Q: What does DFT-PBEsol give for an Ag_Hg center in thallium mercury tin selenide Tl2HgSnSe4 (I-42m) (substituted fraction x = 1/4)?
A: The calculated energy separation between the highest filled and lowest empty states is 0.000 eV.

Task: estimate the DFT-r2SCAN result for the (110) surface of TaNi5 (C2/m) (12.8 Å film).
Answer: average nearest-neighbor distance 2.457 Å, geometric slab thickness excluding atomic radii 11.58 Å and minimum nearest-neighbour distance 2.390 Å

Task: estimate the r2SCAN+rVV10 result for B3 Co6 Ge1 Hf3 Si2 (Fmm2).
Answer: ΔHf -0.60 eV atom⁻¹

Task: estimate the DFT-PBEsol result for the Ge1 Sn4 Te5(11-20) surface (R-3m) (8.8 Å thick film).
Answer: average nearest-neighbor distance 2.912 Å, geometric slab thickness excluding atomic radii 6.846 Å and minimum nearest-neighbour distance 2.774 Å

Q: What does DFT-HSE06 give for the (010) facet of magnesium zinc sulfide MgZnS2 (Pmc21) (13.5 Å thick film)?
A: The average nearest-neighbor distance is 2.358 Å, the geometric slab thickness excluding atomic radii is 11.61 Å and the minimum nearest-neighbour distance is 2.330 Å.

Q: What does DFT-PBEsol give for the platinum nickel oxide PtNiO2 (R-3m) (remark: not the ground state)?
A: The magnetization M is 0.26 μ_B/atom.

Q: What does DFT-PBEsol give for Ni substituting for Pd (next to 4 Ag and 8 Pd) in Pd6AuAg (P4/mmm) (1 in 24)?
A: The average DOS within approximately ±0.4 eV of the Fermi level is 1.187 states/eV per atom, the electron spin polarization in an energy window around EF is -8.18 % and the largest single-site spin moment (m_max) is 0.836 Bohr magnetons.

Task: estimate the r2SCAN+rVV10 result for Fe substituting for Al in HfZrInAl (P4mm) (1 in 8) (remark: doubtful).
Answer: total spin magnetic moment of the cell 0.152 Bohr magnetons